First-principles data

[r2SCAN] Ba2PO3N (#62), evaluated at temperature T = 300 K: cubic anharmonicity of the forces at classical thermal amplitudes as a percentage of the harmonic term = 15, percentage of the inverse lifetime of heat-carrying phonons due to four-phonon collisions = 20, Wigner coherence term as a percentage of total κL = 20
[r²SCAN+rVV10] HfSrTe3 (#12), evaluated at temperature T = 300 K: cubic anharmonicity of the forces at classical thermal amplitudes as a percentage of the harmonic term = 20, percentage of the inverse lifetime of heat-carrying phonons due to four-phonon collisions = 6, Wigner coherence term as a percentage of total κL = 8
[r2SCAN] Sr2SnO9P2 (#15), evaluated at temperature T = 600 K: cubic anharmonicity of the forces at classical thermal amplitudes as a percentage of the harmonic term = 19, percentage of the inverse lifetime of heat-carrying phonons due to four-phonon collisions = 28, Wigner coherence term as a percentage of total κL = 49
[r2SCAN] SnBeAg2S4 (#82), evaluated at temperature T = 300 K: cubic anharmonicity of the forces at classical thermal amplitudes as a percentage of the harmonic term = 21, percentage of the inverse lifetime of heat-carrying phonons due to four-phonon collisions = 30, Wigner coherence term as a percentage of total κL = 11
[r2SCAN] SrPdWO6 (P312), at 300 K: cubic anharmonicity of the forces at classical thermal amplitudes as a percentage of the harmonic term = 16, percentage of the inverse lifetime of heat-carrying phonons due to four-phonon collisions = 5, Wigner coherence term as a percentage of total κL = 4
[r2SCAN] Bi2SrBaO6 (#4), evaluated at temperature T = 300 K: cubic anharmonicity of the forces at classical thermal amplitudes as a percentage of the harmonic term = 18, percentage of the inverse lifetime of heat-carrying phonons due to four-phonon collisions = 12, Wigner coherence term as a percentage of total κL = 33
[r2SCAN] MnSr6N5 (#193), evaluated at temperature T = 600 K: cubic anharmonicity of the forces at classical thermal amplitudes as a percentage of the harmonic term = 25, percentage of the inverse lifetime of heat-carrying phonons due to four-phonon collisions = 16, Wigner coherence term as a percentage of total κL = 29
[r2SCAN] MoCa2O5 (#5), evaluated at temperature T = 600 K: cubic anharmonicity of the forces at classical thermal amplitudes as a percentage of the harmonic term = 21, percentage of the inverse lifetime of heat-carrying phonons due to four-phonon collisions = 16, Wigner coherence term as a percentage of total κL = 17
[r2SCAN] Al5Pd4Ti (#123), evaluated at temperature T = 300 K: cubic anharmonicity of the forces at classical thermal amplitudes as a percentage of the harmonic term = 20, percentage of the inverse lifetime of heat-carrying phonons due to four-phonon collisions = 24, Wigner coherence term as a percentage of total κL = 5
[r²SCAN+U] Na2TiCl4 (Pbam), at 300 K: cubic anharmonicity of the forces at classical thermal amplitudes as a percentage of the harmonic term = 26, percentage of the inverse lifetime of heat-carrying phonons due to four-phonon collisions = 18, Wigner coherence term as a percentage of total κL = 24
[r2SCAN] IrLu6O12 (#148), evaluated at temperature T = 300 K: cubic anharmonicity of the forces at classical thermal amplitudes as a percentage of the harmonic term = 14, percentage of the inverse lifetime of heat-carrying phonons due to four-phonon collisions = 14, Wigner coherence term as a percentage of total κL = 10
[r2SCAN] thortveitite-type indium disilicate, evaluated at temperature T = 600 K: cubic anharmonicity of the forces at classical thermal amplitudes as a percentage of the harmonic term = 19, percentage of the inverse lifetime of heat-carrying phonons due to four-phonon collisions = 17, Wigner coherence term as a percentage of total κL = 11